Computed values

When SrNbVO₆ in #14 is calculated with DFT-r2SCAN, the computed E_g (direct) is 3.59 eV. When ScAl(BO₃)₂ in #148 is calculated with DFT-HSE06, the computed E_g (direct) is 6.75 eV.